1. Si(100) 2×1 with both atoms of every dimer bearing one Cl, etch step (*Si)SiCl3 → *SiCl + SiCl2(g) (SiCl2 leaving; once the site has reacted with 2 Cl2; Ge in place of one of the site's Si neighbours), periodic surface cell, 1.18 nm² in area: r2SCAN+rVV10 (remark: includes the strain of a crowded layer) length of the new Si-Cl bond in the product 2.17 Å